Calculated properties

Calculations on monoclinic RbGaGeBr₂Cl₄ (C2) with TPSSh (remark: doubtful: it includes the strain energy of another functional's geometry) yield an enthalpy of mixing ΔH_mix from the P312 end members RbGaGeBr₆ and RbGaGeCl₆ of 0.455 meV atom⁻¹.